First-principles data

compound, symmetry, case, theory, result
Mg1 Mn1 Te2, "P-4m2, #115", -, LDA, largest spin moment on one atom 3.982 μB
Ca2NCl, R-3m, "-3% uniaxial strain along [0001], other dimensions held", r2SCAN, mean electronic relative permittivity 4.385